First-principles data

## cubic Rb2SnH6 (Fm-3m)
r2SCAN+SOC results
m_e*: 0.41 m₀

## tetragonal SrAu2MgSn (I-4m2)
HSE06 results
remark: without LO-TO splitting
highest optical phonon frequency at Γ: 216 cm-1

## BiSbSeTe2 (P2/m)
r2SCAN+D3(BJ) results
formation energy from the elements: -0.27 eV atom⁻¹

## tetragonal ordered W0.5Mo0.5Pt2 (P4/mmm)
MACE-MPA-0 (machine-learned potential) results
cell volume per atom: 15.6 Å³ per atom

## tetragonal Zn4SSeTe2 (I-42m)
PBEsol results
cell volume per atom: 24.2 Å³ per atom

## TiAuSi2 (P4/mmm), on the lattice of TiAuAl2
r2SCAN results
basal-plane ρλ: 11.53 10⁻¹⁶ Ω m²
c-axis resistivity scaling figure of merit (ρ_0λ): 9.858 10⁻¹⁶ Ω m²

## monoclinic Ba4SiGeS4Se4 (Pm)
PET-OMat-S (machine-learned potential) results
bulk modulus: 27 GPa

## In3AlP3Sb (Pmm2), +3% biaxial strain in the (100) plane, other dimensions held
HSE06 results
calculated E_gap: 0.75 eV

## YScAuAg (P4mm)
HISS+SOC results
density of states within about 0.2 eV of the Fermi energy: 0.542 states/eV per atom
average band velocity magnitude at E_F: 5.629 10⁵ m/s

## cubic Ni2Sn (Fd-3m)
PBEsol results
cell volume per atom: 13.6 Å³ per atom

## trigonal Sr3SSe2 (P-3m1), uniaxial [1-100] strain of +0.5%
LAK results
calculated E_gap: 2.89 eV

## hexagonal MgTiAu2Si2 (P-6m2), lattice fixed to that of MgScAu2Si2
r2SCAN results
net spin moment: 0.06 μ_B/atom